{"compound": "Al2B2Co5Si", "space_group": "P4/mbm, #127", "method": "r2SCAN meta-GGA", "electrons per atom (filled shells, B 2p)": 2.7, "band centre from the Fermi level (filled shells, B 2p) [eV]": -5.22}
{"compound": "L12 Pt3Pu", "method": "r2SCAN meta-GGA", "interband ε2 (0.5 eV)": 10, "interband ε2 (0.75 eV)": 5.4, "interband ε2 (1 eV)": 4.5, "interband ε2 (1.25 eV)": 4.9, "interband ε2 (1.5 eV)": 8.2, "interband ε2 (2 eV)": 27}
{"compound": "GaNbSi", "space_group": "Cmcm, #63", "method": "r2SCAN meta-GGA", "permittivity at 633 nm (ε1)": 17, "permittivity at 633 nm (ε2)": 19}
{"compound": "FeThCl6", "space_group": "C2/c", "method": "r2SCAN+U+rVV10", "hole mass (along a) [m_e]": 22}
{"compound": "C12H8N4O", "space_group": "Fdd2, #43", "method": "r2SCAN+rVV10 shifted to the HSE06 gap", "refractive index at long wavelengths": 1.78, "electronic permittivity": 3.16, "refractive index at 589 nm": 1.83, "birefringence at long wavelengths": 0.215, "birefringence at 589 nm": 0.243, "Abbe number": 22}
{"compound": "Y2O2(CN2)", "space_group": "P-3m1", "method": "r2SCAN shifted to the HSE06 gap", "refractive index at 589 nm (across c)": 1.86, "refractive index at 589 nm (along c)": 2.20}
{"compound": "NaPbBiO3", "space_group": "P21/m", "method": "HSE06 hybrid DFT", "calculated band gap [eV]": 3.11}
{"compound": "Br4Rb2Sr", "space_group": "Pbam, #55", "method": "r2SCAN+rVV10", "mean Bader basin volume (Rb) [Å³]": 28.3, "mean Bader basin volume (Sr) [Å³]": 19.9, "mean Bader basin volume (Br) [Å³]": 44.5}